DFT results

orthorhombic Cu2GeSe3, As_Se defect (next to 3 Cu and 1 Ge), 1 in 15 | SG4 (remark: doubtful: it includes the strain energy of another functional's geometry) | substitution energy: 0.9 eV
Zn2SnGeAs4 (space group I-4), Si substituting for Sn, 1 in 5 | SevenNet-0 (machine-learned potential) | substitution energy: 0.1 eV
MgSiO3 (space group Imm2, no. 44), S_O defect (site 1 of 4), 1 in 18 | SevenNet-l3i5 (machine-learned potential) | substitution energy: 4.8 eV
HfTiN2 (space group R-3m, no. 166), C_N defect, 1 in 14 | GGA-PBEsol | substitution energy: 1.6 eV
AuSbTe2 (space group Cmmm), Bi substituting for Te, 1 in 16 | GGA-PBEsol (remark: doubtful) | substitution energy: 0.0 eV
cubic CaSiO3 perovskite (space group Pm-3m), Rh substituting for Si, 1 in 8 | MACE-MPA-0+D3(BJ) (machine-learned potential) | substitution energy: 7.3 eV
Si5C (space group P2/m, no. 10), O_C defect, 1 in 4 | GGA-PBEsol | substitution energy: -1.6 eV
Pt5S8Se2 (space group P-3m1), As substituting for Se, 1 in 6 | rVV10 | substitution energy: 0.5 eV
TiNb10 (space group C2/m), Ta substituting for Nb (site 1 of 5), 1 in 30 | GGA-PBEsol | substitution energy: 0.0 eV
NbMo3S3Se5 (space group Cm, no. 8), Br_Se defect (site 3 of 5), 1 in 10 | r2SCAN+D3(BJ) | substitution energy: 0.6 eV
LiFeSn2O6 (space group C2/c, no. 15), Cd_Fe defect, 1 in 4 | r2SCAN+rVV10 (remark: not the ground state; doubtful: it includes the strain energy of another functional's geometry) | substitution energy: 2.2 eV
La2Zn3Al6 (space group P31m, no. 157), Lu_La defect, 1 in 6 | GGA-PBEsol | substitution energy: 0.7 eV
Sc4InN3 (space group P63/mmc, no. 194), Zr_Sc defect (3-fold site), 1 in 24 | HSE (remark: doubtful: it includes the strain energy of another functional's geometry) | substitution energy: 0.5 eV
A15 Ti3Au, Fe_Ti defect, 1 in 24 | GGA-PBEsol | substitution energy: 0.3 eV
TiMo2 (space group Fd-3m, no. 227), Mn_Mo defect, 1 in 16 | r²SCAN | substitution energy: 0.2 eV
Y4Zn3In (space group R-3m, no. 166), Pb_In defect, 1 in 4 | HSE | substitution energy: -0.1 eV